Simulation summary

r2SCAN ΔSCF on r2SCAN+rVV10 geometries gives a surface Pd atom (bonded to 9 Pd, and to Si of the adsorbate; level with the adsorbate-free surface's top heavy atom; one of 2 alike) beside reacted SiH2I2 (split into SiH (on Pd), H (on Pd) and 2 × I (on Pd)) on adsorbate-free Pd(111) (adsorption density 0.95 nm⁻²) (remark: its lab check passed, but had no case like this; other products may be lower) a BE(Pd 3d5/2) relative to the Fermi edge with single-line experimental calibration of 335.85 eV, a binding energy offset of the palladium 3d5/2 photoemission peak from the substrate's own peak of 0.76 eV, an initial-state term of ΔEB(Pd 3d5/2) relative to the substrate line of 0.21 eV and a final-state component of the Pd 3d5/2 CLS (referenced to the substrate line) of 0.55 eV.